Cu(111) (clean surface), reaction C4H9S* + NH3 → BuSH + NH2* at a full inhibitor layer of butanethiol (bound by BuSH → C4H9S* + ½ H2; 6.1 per nm²), 1.48 nm² cell, gas at 10 Pa / transition-state theory on r2SCAN+rVV10 (remark: this method missed its lab check on layers' densities and losses; a higher saddle may lie on the way) / log10 of the reverse rate constant in s⁻¹ at 250 °C 12.8 / log10 of the reaction probability at 250 °C -21.2
W(110) (clean surface), reaction AcOH → OAc* + H* (by O-H scission; AcOH = acetic acid), 1.13 nm² cell, gas at 10 Pa / transition-state theory on r2SCAN+rVV10 (remark: this method missed its lab check on sticking probabilities; with estimated vibrations) / log10 of the reverse rate constant in s⁻¹ at 250 °C -3.5 / log10 of the reaction probability at 250 °C 0.0
amorphous WO3 with 4.1 OH/nm² (model of the native oxide on W), reaction [C4H12NSi]H* + MoCl5 → [C4H12NSi]MoCl4* + HCl at a full inhibitor layer of bis(dimethylamino)dimethylsilane (bound by SiMe2(NMe2)2 + 2 H* → SiC4H13N* + C2H7N; 2.0 per nm²), 1.46 nm² cell, gas at 10 Pa / transition-state theory on optB88-vdW//r2SCAN+rVV10 (remark: not checked against measurements; a product has no bond to the surface, and might desorb; one patch of a glass that a learned potential made; other bonds change too; the reference layer relaxed to a lower form; with estimated vibrations) / log10 of the reverse rate constant in s⁻¹ at 400 °C 6.5 / E_A (Arrhenius) for volatile product desorption at 400 °C 0.48 eV / common logarithm of k_des in s⁻¹ for the volatile product at 400 °C 11.2
wurtzite CoO(0001) with 5.7 bridging OH per nm² (a model of cobalt's native oxide), reaction C5H7O2* + H2O → Hacac + OH* at a full inhibitor layer of acetylacetone (enol) (bound by Hacac + OH* → C5H7O2* + H2O; 2.8 per nm²), 1.40 nm² cell, gas at 10 Pa / transition-state theory on HSE06-D3(BJ)//r2SCAN+rVV10 (remark: r2SCAN+rVV10 missed its lab check on layers' densities and losses; a higher saddle may lie on the way; a lower path may exist; the saddle may be that of another motion) / log10 of the reverse rate constant in s⁻¹ at 250 °C 12.6 / log10 of the reaction probability at 250 °C -11.0